- manganese(III) phosphate (MnPO$_4$) (Pnma), (101) facet, outermost layer 2 O, subsurface O: r²SCAN+U Δz of surface O (positive away from the slab center) -0.10 Å
- Ca$_3$Au (Pnma), (100) facet, outermost layer Ca, subsurface Au: DFT (r2SCAN) Δz of surface Ca (positive away from the slab center) -0.08 Å
- Th$_6$Mg$_{23}$ (Fm$\bar{3}$m), (110) facet, outermost layer half a plane of Mg, subsurface 2 Mg: DFT (r2SCAN) surface energy 1.05 J/m²
- Cu$_2$CdGeTe$_3$S (Cm), cobalt-for-copper substitution: r²SCAN+rVV10 with HSE06 band edges (remark: further charges may be stable) emission linewidth at 300 K for electron capture by the +1 charge state 0.20 eV
- Mg0.756Zn0.244Te (F-43m), random alloy: r²SCAN+rVV10 heat of formation -0.90 eV atom⁻¹
- Hf$_{0.733}$Zr$_{0.267}$S$_3$ (P2$_1$/m), random-alloy phase: r²SCAN+rVV10 heat of formation -1.41 eV atom⁻¹
- Y$_3$TaO$_7$ (Cmcm), (011) facet, outermost layer O, subsurface 2 O, from the bulk band edges: hybrid DFT (HSE06) ionization energy 7.03 eV
- UOSe (P4/nmm), (113) surface, ending in Se over U: DFT (r2SCAN) U magnetic moment (topmost sites, within atomic spheres) 1.72 Bohr magnetons
- triclinic nickel metavanadate, neutral vanadium vacancy defect, 2i site at (0.45, 0.71, 0.47), V-rich conditions: r²SCAN+U change in net magnetisation -3 Bohr magnetons
- AgZnVO4 (I-4), Mo on V's site: r²SCAN with HSE06 band edges (remark: further charges may be stable) number of unpaired electrons in the +1 charge state 0.00, number of unpaired electrons in the 0 charge state 1
- KB$_5$O$_7$(OH)$_2$·H$_2$O (P2$_1$/c): hybrid DFT (HSE06) theoretical electronic band gap of a single layer 7.26 eV
- Ag$_2$CdO$_4$ (I4$_1$/a), silver vacancy defect: r²SCAN with HSE06 band edges FWHM at 300 K of the luminescence from hole capture by a centre of charge +1 0.49 eV